Calculations on Al5 Cu1 Mo1 W1 [P4/mmm] (under biaxial strain of +1.6% in the (001) plane) with DFT (LDA) yield a volume per atom of 14.4 Å3/atom.
Calculations on MnFeNi [P3m1] with DFT-PBEsol yield a volume per atom of 10.2 Å3/atom.
Calculations on S3 Se1 W1 Zr1 [P3m1] (under biaxial strain of +2.4% in the (0001) plane) with r2SCAN+D3(BJ) (remark: doubtful) yield a DOS within ~0.2 eV of EF of 0.215 states/eV per atom.
Calculations on Ca1 O7 Sr2 Ti2 [I4mm] with DFT-PBE yield a lowest zone-center optical phonon frequency (negative if imaginary) of -75.77 cm-1 and a relative permittivity εr (electronic contribution, averaged over directions) of 5.458.
With DFT-PBEsol, we obtain for GaVO4 (gallium orthovanadate) [Cmmm] (at a pressure of 5 GPa) a distance from oxygen to the furthest atom in its first coordination sphere of 2.027 Å and a change in cell volume of -2.388 %.
Calculations on Al1 As8 Ga7 [Cm] (under biaxial strain of +1% in the (100) plane) with DFT-PBE yield an a of 14.08 Å, a lattice parameter b of 8.233 Å, a length of lattice vector c of 7.129 Å, a mass density of 4.759 g/cm³, a nearest-neighbor distance averaged over all atoms of 2.497 Å and a minimum distance from Ga to its nearest neighbors of 2.497 Å.
Calculations on Sm2Co2In [Pbam] with DFT-PBE yield an a of 7.214 Å, a lattice parameter b of 7.258 Å and a length of lattice vector c of 4.021 Å.
With DFT-PBE, we obtain for Pb2SnTiO6 [P4/mmm] a lowest zone-center optical phonon frequency (negative if imaginary) of -241.3 cm-1.
With PBE0@PBE, we obtain for a sheet of Pt1 S3 Se3 Sn2 a computed band-gap energy of 2.41 eV.
Calculations on As1 Cu1 F3 Li4 [P6/mmm] (under uniaxial strain of +2.25% in the [0001] direction) with DFT-PBE yield a computed band-gap energy of 0.00 eV.
With EAM (force field), we obtain for Ta3 Zr2 [R-3m] an elastic stiffness coefficient c44 of 49.11 GPa.
Calculations on As2 Be2 Ca1 [P-3m1] with GW (G0W0 from PBEsol) yield a computed band-gap energy of 1.39 eV.